{"compound": "amorphous 1:3:6 indium-gallium-zinc oxide", "system": "O atom (neighbours Ga at 1.84 Å (which has 3 O), Zn at 1.94 Å (4 O), In at 2.08 Å (5 O); 2.92 Å from the defect) at an O vacancy holding one H (charge 0; as H on metal; the missing O was bonded to 2 Ga and 1 Zn; nearest metals Ga at 1.7 Å, Zn at 2.0 Å, Ga at 2.3 Å, Zn at 3.2 Å and Ga at 3.3 Å)", "method": "r²SCAN", "remark": "a learned potential made the glass; this form is never the stable one in HSE06", "integrated s spin density within the atom's PAW sphere [electrons]": 0.004, "p-electron spin moment of the atom within its PAW sphere [electrons]": 0.088}
{"compound": "amorphous ternary oxide containing indium and gallium in a mole ratio of 1 to 1", "system": "Ga atom (neighbours O at 1.85, 1.86 and 1.86 Å; nearest metal Ga at 3.05 Å; 1.95 Å from the defect) with the most spin in its sphere at an O vacancy holding one H (charge 0; as H on metal; the missing O was bonded to 2 In and 1 Ga; nearest metals Ga at 2.0 Å, In at 2.0 Å, In at 2.1 Å, In at 3.7 Å and Ga at 3.7 Å)", "method": "LAK on r²SCAN geometries", "remark": "a learned potential made the glass; it may ionize in a larger cell; this form is never the stable one in HSE06", "integrated s spin density within the atom's PAW sphere [electrons]": 0.151, "p-electron spin moment of the atom within its PAW sphere [electrons]": 0.106, "d-orbital spin population in the atom's PAW sphere [electrons]": 0.003}
{"compound": "amorphous ternary oxide containing indium and zinc in a mole ratio of 2 to 1", "system": "In atom (neighbours O at 1.99, 2.07 and 2.10 Å; nearest metal In at 2.99 Å; 2.8 Å from the defect) at an O vacancy holding one H (charge 0; as H on metal; the missing O was bonded to 3 In; nearest metals In at 2.1 Å, In at 2.2 Å, In at 2.8 Å, In at 2.9 Å and In at 3.5 Å)", "method": "HSE06 on r²SCAN geometries", "remark": "a learned potential made the glass; the structure isn't a minimum in HSE06; this form is never the stable one in HSE06", "integrated s spin density within the atom's PAW sphere [electrons]": 0.062, "p-electron spin moment of the atom within its PAW sphere [electrons]": 0.054, "d-orbital spin population in the atom's PAW sphere [electrons]": 0.011}
{"compound": "amorphous In-Ga-Zn oxide (In:Ga:Zn = 1:1:4)", "system": "O atom (neighbours Ga at 1.91 Å (which has 4 O), Zn at 2.03 Å (4 O), Zn at 2.10 Å (4 O), Zn at 2.11 Å (4 O); 4.36 Å from the defect) at an O vacancy holding one H (charge 0; as H on metal; the missing O was bonded to 1 In and 2 Zn; nearest metals Zn at 1.6 Å, In at 2.1 Å, In at 2.5 Å, Ga at 3.0 Å and Zn at 3.0 Å)", "method": "LAK on r²SCAN geometries", "remark": "a learned potential made the glass; this form is never the stable one in HSE06", "integrated s spin density within the atom's PAW sphere [electrons]": 0.005, "p-electron spin moment of the atom within its PAW sphere [electrons]": 0.040}
{"compound": "amorphous Ga2O3", "system": "Ga atom (neighbours O at 1.93, 1.94, 1.95 and 2.09 Å; nearest metal Ga at 2.97 Å; 1.82 Å from the defect) with the most spin in its sphere at an O vacancy holding one H (charge 0; as H on metal; the missing O was bonded to 3 Ga; nearest metals Ga at 1.6 Å, Ga at 1.8 Å, Ga at 2.3 Å, Ga at 3.3 Å and Ga at 3.7 Å)", "method": "r²SCAN", "remark": "a learned potential made the glass; this form is never the stable one in HSE06", "integrated s spin density within the atom's PAW sphere [electrons]": 0.147, "p-electron spin moment of the atom within its PAW sphere [electrons]": 0.094, "d-orbital spin population in the atom's PAW sphere [electrons]": 0.008}
{"compound": "amorphous In-Ga-Zn oxide (In:Ga:Zn = 1:2:1)", "system": "H atom (neighbours Zn at 1.71 Å (which has 3 O), In at 1.98 Å (4 O); nearest O at 2.72 and 2.80 Å) at an O vacancy holding one H (charge 0; as H on metal; the missing O was bonded to 1 In, 1 Ga and 1 Zn; nearest metals Zn at 1.7 Å, Ga at 2.0 Å, In at 2.6 Å, Ga at 3.1 Å and Ga at 3.3 Å)", "method": "LAK on r²SCAN geometries", "remark": "a learned potential made the glass; it may ionize in a larger cell; this form is never the stable one in HSE06", "integrated s spin density within the atom's PAW sphere [electrons]": 0.022}
{"compound": "low-density a-InGaZnO₄ model with ρ = 5.24 g·cm⁻³", "system": "In atom (neighbours O at 2.02, 2.11, 2.11 and 2.19 Å; nearest metal Ga at 3.12 Å; 1.82 Å from the defect) at an O vacancy with one H 4.1 Å away (charge 0; as H on metal; the missing O was bonded to 2 In and 1 Zn; the metals nearest to the vacant site are In at 1.8 Å, In at 1.9 Å, Zn at 2.2 Å, Zn at 2.5 Å and In at 3.5 Å)", "method": "r²SCAN", "remark": "a learned potential made the glass; this form is never the stable one in HSE06", "integrated s spin density within the atom's PAW sphere [electrons]": 0.020, "p-electron spin moment of the atom within its PAW sphere [electrons]": 0.034, "d-orbital spin population in the atom's PAW sphere [electrons]": 0.011}
{"compound": "amorphous ternary oxide containing gallium and zinc in a mole ratio of 1 to 2", "system": "Zn atom (neighbours O at 1.97, 2.07 and 2.08 Å; nearest metal Ga at 2.85 Å; 3.69 Å from the defect) with the most spin in its sphere at an O vacancy holding one H (charge 0; as H on metal; the missing O was bonded to 1 Ga and 3 Zn; nearest metals Ga at 1.7 Å, Zn at 2.0 Å, Zn at 2.8 Å, Zn at 3.1 Å and Ga at 3.5 Å)", "method": "r²SCAN", "remark": "a learned potential made the glass; the structure isn't a minimum in HSE06; it may ionize in a larger cell; this form is never the stable one in HSE06", "integrated s spin density within the atom's PAW sphere [electrons]": 0.148, "p-electron spin moment of the atom within its PAW sphere [electrons]": 0.060, "d-orbital spin population in the atom's PAW sphere [electrons]": -0.012}
{"compound": "amorphous 2:1:1 indium-gallium-zinc oxide", "system": "In atom (neighbours O at 2.11, 2.18, 2.20, 2.21, 2.25 and 2.64 Å; nearest metal Zn at 3.24 Å; 3.97 Å from the defect) at an O vacancy with one H 2.3 Å away (charge 0; as H on metal; the missing O was bonded to 4 In; the metals nearest to the vacant site are In at 1.9 Å, In at 2.3 Å, In at 2.6 Å, In at 2.8 Å and In at 3.5 Å)", "method": "r²SCAN", "remark": "a learned potential made the glass; this form is never the stable one in HSE06", "integrated s spin density within the atom's PAW sphere [electrons]": 0.002, "p-electron spin moment of the atom within its PAW sphere [electrons]": 0.001, "d-orbital spin population in the atom's PAW sphere [electrons]": 0.000}
{"compound": "amorphous ternary oxide containing gallium and zinc in a mole ratio of 1 to 5", "system": "O atom (neighbours Zn at 1.92 Å (which has 4 O), Zn at 1.93 Å (4 O), Zn at 2.00 Å (4 O), Zn at 2.03 Å (3 O); 6.33 Å from the defect) at an O vacancy holding one H (charge 0; as H on metal; the missing O was bonded to 2 Ga and 1 Zn; nearest metals Ga at 1.9 Å, Ga at 2.1 Å, Zn at 2.5 Å, Zn at 2.8 Å and Zn at 2.8 Å)", "method": "HSE06 on r²SCAN geometries", "remark": "a learned potential made the glass; it may ionize in a larger cell; this form is never the stable one in HSE06", "integrated s spin density within the atom's PAW sphere [electrons]": 0.008, "p-electron spin moment of the atom within its PAW sphere [electrons]": 0.038}
{"compound": "amorphous In-Ga oxide (In:Ga = 1:5)", "system": "In atom (neighbours O at 2.09, 2.12, 2.12, 2.20, 2.22 and 2.62 Å; nearest metal Ga at 2.93 Å; 3.94 Å from the defect) at an O vacancy with one H 3.3 Å away (charge 0; as H on metal; the missing O was bonded to 3 Ga; the metals nearest to the vacant site are Ga at 1.4 Å, Ga at 1.8 Å, Ga at 2.2 Å, Ga at 3.2 Å and Ga at 3.6 Å)", "method": "HSE06 on r²SCAN geometries", "remark": "a learned potential made the glass; this form is never the stable one in HSE06", "integrated s spin density within the atom's PAW sphere [electrons]": 0.001, "p-electron spin moment of the atom within its PAW sphere [electrons]": 0.000, "d-orbital spin population in the atom's PAW sphere [electrons]": 0.000}
{"compound": "amorphous 2:1:2 indium-gallium-zinc oxide", "system": "In atom (neighbours O at 2.09, 2.13, 2.14, 2.21, 2.22 and 2.51 Å; nearest metal Zn at 2.89 Å; 5.32 Å from the defect) at an O vacancy holding one H (charge 0; as H on metal; the missing O was bonded to 2 In and 1 Ga; nearest metals Ga at 1.6 Å, In at 1.7 Å, Ga at 3.3 Å, In at 3.4 Å and Zn at 3.5 Å)", "method": "HSE06 on r²SCAN geometries", "remark": "a learned potential made the glass; it may ionize in a larger cell; this form is never the stable one in HSE06", "integrated s spin density within the atom's PAW sphere [electrons]": 0.003, "p-electron spin moment of the atom within its PAW sphere [electrons]": 0.001, "d-orbital spin population in the atom's PAW sphere [electrons]": 0.000}
{"compound": "amorphous In-Ga-Zn oxide (In:Ga:Zn = 10:1:1)", "system": "In atom (neighbours O at 2.08, 2.12, 2.13, 2.16 and 2.19 Å; nearest metal In at 3.07 Å; 2.2 Å from the defect) at an O vacancy (charge +1; the missing O was bonded to 2 In and 1 Ga; nearest metals In at 1.8 Å, In at 2.2 Å, Ga at 2.8 Å, In at 3.2 Å and In at 3.5 Å)", "method": "HSE06 on r²SCAN geometries", "remark": "a learned potential made the glass; it may ionize in a larger cell; this form is never the stable one in HSE06", "integrated s spin density within the atom's PAW sphere [electrons]": 0.005, "p-electron spin moment of the atom within its PAW sphere [electrons]": 0.007, "d-orbital spin population in the atom's PAW sphere [electrons]": 0.005}
{"compound": "amorphous 1:1:2 indium-gallium-zinc oxide", "system": "In atom (neighbours O at 2.06, 2.13, 2.15 and 2.23 Å; H at 1.93 Å; nearest metal Zn at 3.03 Å; 1.93 Å from the defect) at an O vacancy holding one H (charge 0; as H on metal; the missing O was bonded to 2 In and 2 Zn; nearest metals In at 2.0 Å, Zn at 2.1 Å, In at 2.2 Å, Zn at 2.2 Å and Zn at 3.5 Å)", "method": "LAK on r²SCAN geometries", "remark": "a learned potential made the glass; this form is never the stable one in HSE06", "integrated s spin density within the atom's PAW sphere [electrons]": 0.008, "p-electron spin moment of the atom within its PAW sphere [electrons]": 0.010, "d-orbital spin population in the atom's PAW sphere [electrons]": 0.004}
{"compound": "amorphous ternary oxide containing gallium and zinc in a mole ratio of 1 to 1", "system": "Zn atom (neighbours O at 1.92, 1.98, 1.99 and 1.99 Å; nearest metal Zn at 2.97 Å; 4.12 Å from the defect) at an O vacancy holding one H (charge 0; as H on metal; the missing O was bonded to 2 Ga and 1 Zn; nearest metals Ga at 1.9 Å, Ga at 2.0 Å, Zn at 3.4 Å, Ga at 3.7 Å and Ga at 3.7 Å)", "method": "LAK on r²SCAN geometries", "remark": "a learned potential made the glass; this form is never the stable one in HSE06", "integrated s spin density within the atom's PAW sphere [electrons]": 0.002, "p-electron spin moment of the atom within its PAW sphere [electrons]": 0.001, "d-orbital spin population in the atom's PAW sphere [electrons]": 0.000}
{"compound": "amorphous 3:2:1 indium-gallium-zinc oxide", "system": "In atom (neighbours O at 2.05, 2.16, 2.19, 2.21, 2.36 and 2.60 Å; nearest metal Zn at 3.18 Å; 4.51 Å from the defect) at an O vacancy with one H 3.1 Å away (charge 0; as H on metal; the missing O was bonded to 2 In and 2 Ga; the metals nearest to the vacant site are Zn at 2.2 Å, In at 2.2 Å, In at 2.3 Å, In at 2.5 Å and Ga at 3.6 Å)", "method": "HSE06 on r²SCAN geometries", "remark": "a learned potential made the glass; it may ionize in a larger cell; this form is never the stable one in HSE06", "integrated s spin density within the atom's PAW sphere [electrons]": 0.011, "p-electron spin moment of the atom within its PAW sphere [electrons]": 0.002, "d-orbital spin population in the atom's PAW sphere [electrons]": 0.000}
{"compound": "amorphous ternary oxide containing indium and gallium in a mole ratio of 3 to 1", "system": "O atom (neighbours Ga at 1.78 Å (which has 3 O), In at 2.07 Å (6 O), In at 2.22 Å (6 O); H at 2.26 Å; 1.92 Å from the defect) at an O vacancy with one H 3.9 Å away (charge 0; as H on metal; the missing O was bonded to 1 In and 2 Ga; the metals nearest to the vacant site are Ga at 1.4 Å, In at 2.2 Å, In at 2.5 Å, In at 2.6 Å and In at 3.6 Å)", "method": "HSE06 on r²SCAN geometries", "remark": "a learned potential made the glass; this form is never the stable one in HSE06", "integrated s spin density within the atom's PAW sphere [electrons]": 0.004, "p-electron spin moment of the atom within its PAW sphere [electrons]": 0.091}
{"compound": "amorphous ternary oxide containing indium and zinc in a mole ratio of 5 to 1", "system": "O atom (neighbours In at 2.08 Å (which has 4 O), In at 2.22 Å (6 O), In at 2.35 Å (6 O), In at 2.35 Å (6 O); 3.2 Å from the defect) at an O vacancy holding one H (charge 0; as H on metal; the missing O was bonded to 3 In; nearest metals In at 2.1 Å, In at 2.1 Å, In at 2.2 Å, In at 3.1 Å and Zn at 3.5 Å)", "method": "r²SCAN", "remark": "a learned potential made the glass; the structure isn't a minimum in HSE06; it may ionize in a larger cell; this form is never the stable one in HSE06", "integrated s spin density within the atom's PAW sphere [electrons]": 0.005, "p-electron spin moment of the atom within its PAW sphere [electrons]": 0.061}
{"compound": "amorphous ternary oxide containing gallium and zinc in a mole ratio of 5 to 1", "system": "Ga atom (neighbours O at 1.86, 1.92, 1.92, 1.94 and 2.03 Å; nearest metal Ga at 2.83 Å; 7.41 Å from the defect) at an O vacancy (charge +1; the missing O was bonded to 4 Ga; nearest metals Ga at 1.8 Å, Ga at 2.0 Å, Ga at 2.2 Å, Ga at 2.4 Å and Ga at 3.0 Å)", "method": "HSE06 on r²SCAN geometries", "remark": "a learned potential made the glass; this form is never the stable one in HSE06", "integrated s spin density within the atom's PAW sphere [electrons]": 0.003, "p-electron spin moment of the atom within its PAW sphere [electrons]": 0.002, "d-orbital spin population in the atom's PAW sphere [electrons]": 0.001}
{"compound": "amorphous In-Ga-Zn oxide (In:Ga:Zn = 3:1:2)", "system": "H atom (neighbours In at 1.93 Å (which has 5 O), In at 2.05 Å (4 O); nearest O at 2.56 and 2.58 Å) at an O vacancy with one H 2.2 Å away (charge 0; as H on metal; the missing O was bonded to 2 In and 1 Ga; the metals nearest to the vacant site are Ga at 1.7 Å, In at 2.0 Å, In at 2.4 Å, Ga at 3.4 Å and Zn at 3.5 Å)", "method": "HSE06 on r²SCAN geometries", "remark": "a learned potential made the glass; this form is never the stable one in HSE06", "integrated s spin density within the atom's PAW sphere [electrons]": 0.028}
{"compound": "amorphous 5:1:3 indium-gallium-zinc oxide", "system": "In atom (neighbours O at 2.07, 2.08, 2.20 and 2.23 Å; nearest metal Zn at 3.19 Å; 2.08 Å from the defect) with the most spin in its sphere at an O vacancy holding one H (charge 0; as H on metal; the missing O was bonded to 2 In and 2 Zn; nearest metals Zn at 2.0 Å, In at 2.1 Å, In at 2.1 Å, Zn at 3.2 Å and Zn at 3.5 Å)", "method": "LAK on r²SCAN geometries", "remark": "a learned potential made the glass; it may ionize in a larger cell; this form is never the stable one in HSE06", "integrated s spin density within the atom's PAW sphere [electrons]": 0.116, "p-electron spin moment of the atom within its PAW sphere [electrons]": 0.083, "d-orbital spin population in the atom's PAW sphere [electrons]": -0.001}
{"compound": "amorphous 1:3:2 indium-gallium-zinc oxide", "system": "Zn atom (neighbours O at 1.97, 1.97, 2.01 and 2.10 Å; nearest metal Ga at 3.11 Å; 3.7 Å from the defect) at an O vacancy with one H 3.9 Å away (charge 0; as H on metal; the missing O was bonded to 2 Ga and 1 Zn; the metals nearest to the vacant site are Zn at 1.4 Å, Ga at 1.9 Å, Ga at 2.3 Å, Zn at 3.1 Å and Zn at 3.7 Å)", "method": "LAK on r²SCAN geometries", "remark": "a learned potential made the glass; this form is never the stable one in HSE06", "integrated s spin density within the atom's PAW sphere [electrons]": 0.003, "p-electron spin moment of the atom within its PAW sphere [electrons]": 0.004, "d-orbital spin population in the atom's PAW sphere [electrons]": 0.003}
{"compound": "amorphous 1:4:1 indium-gallium-zinc oxide", "system": "H atom (neighbours Ga at 1.62 Å (which has 3 O), Ga at 1.88 Å (4 O); nearest O at 2.54 and 2.65 Å) at an O vacancy holding one H (charge 0; as H on metal; the missing O was bonded to 3 Ga and 1 Zn; nearest metals Ga at 1.7 Å, Ga at 1.9 Å, Ga at 2.5 Å, Zn at 2.7 Å and Ga at 3.6 Å)", "method": "LAK on r²SCAN geometries", "remark": "a learned potential made the glass; it may ionize in a larger cell; this form is never the stable one in HSE06", "integrated s spin density within the atom's PAW sphere [electrons]": 0.002}
{"compound": "amorphous 2:3:1 indium-gallium-zinc oxide", "system": "O atom (neighbours Ga at 1.99 Å (which has 5 O), Ga at 2.01 Å (6 O), In at 2.17 Å (5 O), In at 2.49 Å (6 O); 2.28 Å from the defect) at an O vacancy with one H 2.3 Å away (charge 0; as H on metal; the missing O was bonded to 2 In and 1 Ga; the metals nearest to the vacant site are Ga at 1.6 Å, In at 1.9 Å, In at 3.3 Å, In at 3.4 Å and Ga at 3.6 Å)", "method": "r²SCAN", "remark": "a learned potential made the glass; this form is never the stable one in HSE06", "integrated s spin density within the atom's PAW sphere [electrons]": 0.006, "p-electron spin moment of the atom within its PAW sphere [electrons]": 0.074}